First-principles data

Formula, Space group, Functional, Electric field gradient Vzz at Pd [×10²¹ V/m²], EFG asymmetry (Pd), Pd quadrupolar coupling magnitude [MHz], Highest Pd NQR frequency [MHz]
tetragonal Ti2RhPd, P4/mmm, r²SCAN, 2.92, 0.00, 46.5, 14.0